Computed values

RbCl2F in P4/mmm, neutral missing chlorine atom (VCl), 32-atom cell, from the pure elements by HSE06 → E_f 1.02 eV
InHf4GeN2 in P-6m2, neutral missing nitrogen atom (VN), 32-atom cell, from the pure elements by MACE-MPA-0 (machine-learned potential) → E_f 3.76 eV
GaIn4Hf2 in P4/mbm, neutral indium antisite on the hafnium site (InHf), 28-atom cell, from the pure elements by PET-MAD-S 1.6 (machine-learned potential) → E_f 1.48 eV
Cu2AgPd3 in P4/mmm, neutral missing silver atom (VAg), 24-atom cell, from the pure elements by r²SCAN → E_f 1.68 eV
Pd9FeMg2 in P4/mmm, neutral missing iron atom (VFe), 48-atom cell, from the pure elements by MACE-MPA-0 (machine-learned potential) → E_f 1.54 eV
GaIn6As5Sb2 in Cm, neutral missing indium atom (VIn) (site 6 of 6), 42-atom cell, from the pure elements by PBEsol → E_f 1.18 eV
Sc2In3 in P4/m, neutral In vacancy (next to 4 In and 8 Sc), 30-atom cell, Sc-rich by TM (remark: doubtful: it includes the strain energy of another functional's geometry) → E_f 1.70 eV
TaInBaO5 in C2/c, neutral indium antisite on the tantalum site (InTa), 32-atom cell, from the pure elements by r²SCAN → E_f 9.59 eV
Ti5TaIr2 in P-4m2, neutral Ti vacancy (site 1 of 2), 32-atom cell, from the pure elements by r2SCAN+SOC (remark: doubtful: it includes the strain energy of another functional's geometry) → E_f 2.89 eV
CaP4 in P21/c, neutral missing phosphorus atom (VP) (3-fold site), 30-atom cell, Ca-rich by LDA (remark: doubtful: it includes the strain energy of another functional's geometry) → E_f 1.41 eV
Al5Ga2As7 in Imm2, neutral aluminum self-interstitial (Al_i), 28-atom cell, from the pure elements by LAK (remark: doubtful: it includes the strain energy of another functional's geometry) → E_f 4.26 eV
In5NP2As2 in Cm, neutral arsenic antisite on the phosphorus site (AsP) (site 2 of 2), 30-atom cell, from the pure elements by r2SCAN+D3(BJ)-ATM (remark: doubtful: it includes the strain energy of another functional's geometry) → E_f 0.00 eV
AlWNbC in P-3m1, neutral aluminum antisite on the niobium site (AlNb), 32-atom cell, from the pure elements by PBEsol → E_f 1.67 eV
Al2AgLiSe4 in I-42m, neutral missing aluminum atom (VAl), 40-atom cell, from the pure elements by PBEsol (remark: doubtful) → E_f 4.56 eV
GaZnCuY3Mg3 in P3, neutral carbon interstitial (C_i), 27-atom cell, from the pure elements by r2SCAN+D3(BJ) → E_f 0.23 eV
Mg4Ca3 in P63/m, neutral calcium self-interstitial (Ca_i), 28-atom cell, Mg-rich by r2SCAN+D3(BJ)-ATM → E_f 1.17 eV